Calculated properties

amorphous SiO2 with an areal fluorine density of 4.1 atoms/nm², etch step (*O)3SiF + CF4(g) → (*O)2SiF2 + *OCF3 (CF4 breaking the Si-O back bond), at the Si that starts bonded to F at 1.56, O at 1.61, O at 1.62 and O at 1.64 Å, whose 1.64 Å bond breaks, 1.45 nm² cell / RPBE//r2SCAN+rVV10 (remark: not checked against measurements; one patch of a glass that a learned potential made; one site of one small amorphous model; the surface is metastable, as it has a lower form) / adsorption energy E_ads before reaction (negative = exothermic): 0.23 eV / E(product) − E(separated reactants): -0.86 eV
H-terminated Ge(111) (one H per surface Ge atom), etch step (*Ge)GeH(OH)2 + H2O(g) → *GeH + GeH(OH)3(g) (H2O breaking the last Ge-Ge back bond), 1.25 nm² cell / HSE06-D3(BJ)//r2SCAN+rVV10 (remark: not checked against measurements) / adsorption energy E_ads before reaction (negative = exothermic): -0.42 eV / reaction energy ΔE_r (free reactants → free products): 0.46 eV / energy of the adsorbed products relative to the separated reactants: 0.16 eV / desorption energy E_des of the volatile product: 0.30 eV
Si(111), with one OH on each top Si atom, reaction O-H* + AlMe3 → O-AlMe2* + CH4 (first ligand exchange), 1.15 nm² cell / HSE06-D3(BJ)//r2SCAN+rVV10 with a CCSD(T) cluster correction (remark: not checked against measurements) / adsorption energy E_ads of the reactant (negative = exothermic): -1.17 eV / reaction energy after byproduct desorption, relative to the separated reactants: -2.48 eV / ΔE (separated reactants → adsorbed products, before desorption): -2.24 eV
beta-Si3N4 (0001) surface, 6.0 NH2/nm² + 6.0 NH/nm², reaction N-Zr(NEtMe)3* + NH3 → N-Zr(NH2)(NEtMe)2* + HNEtMe (co-reactant's ligand exchange; following N-H* + Zr(NEtMe)4 → N-Zr(NEtMe)3* + HNEtMe; the grafted Zr is bonded to one NH and one NH2 of the surface), 1.50 nm² cell / ωB97M-V//r2SCAN+rVV10 (remark: not checked against measurements) / E_ads before reaction (negative = bound): -0.62 eV / net reaction energy including product desorption, from separated reactants to separated products: 0.29 eV / reaction energy ΔE, separated reactants → separated products, at the most favorable site found: -0.05 eV / reaction energy ΔE, separated reactants → adsorbed products (before desorption): 0.03 eV / desorption energy of the gas-phase product: 0.25 eV